Computed values

- trigonal Cd$_{3}$Mg$_{5}$Cu$_{2}$Cl$_{18}$ [P321], temperature: 300: PET-OMAD, anharmonic (SCPH), on a structure that the potential relaxed and DFT didn't static frequency of the softest supercell mode at 300 K from SCPH with an MLIP -264 cm-1, lowest static phonon frequency among unit-cell-doubling modes at 300 K from SCPH using a machine-learning interatomic potential -257 cm-1, anharmonicity measure σ including zero-point motion at 300 K from SCPH with a machine-learned potential 0.49, anharmonicity measure σ^A at 300 K without zero-point motion (SCPH, machine-learned potential) 0.49
- hexagonal Mg$_{2}$SbN [P6$_{3}$/mmc], temperature: 300: PET-OMat, anharmonic (SCPH), on a structure that the potential relaxed and DFT didn't static frequency of the softest supercell mode at 300 K from SCPH with an MLIP -21 cm-1, lowest static phonon frequency among unit-cell-doubling modes at 300 K from SCPH using a machine-learning interatomic potential -21 cm-1, anharmonicity measure σ including zero-point motion at 300 K from SCPH with a machine-learned potential 0.49, temperature above which the structure is dynamically stable by SCPH with a machine-learning interatomic potential 660 K, anharmonicity measure σ^A at 300 K without zero-point motion (SCPH, machine-learned potential) 0.52
- Ag2Mg7Cd4I18Br6 [P312], temperature: 300: PET-OMAD, anharmonic (SCPH), on a structure that the potential relaxed and DFT didn't static frequency of the softest supercell mode at 300 K from SCPH with an MLIP 9 cm-1, lowest static phonon frequency among unit-cell-doubling modes at 300 K from SCPH using a machine-learning interatomic potential 9 cm-1, lowest static optical phonon frequency at Γ, if that mode is polar (SCPH, ML potential, 300 K) 15 cm-1, anharmonicity measure σ including zero-point motion at 300 K from SCPH with a machine-learned potential 0.41, MLIP-based SCPH lattice vibrational free energy at 300 K -69.4 meV atom⁻¹, anharmonicity measure σ^A at 300 K without zero-point motion (SCPH, machine-learned potential) 0.40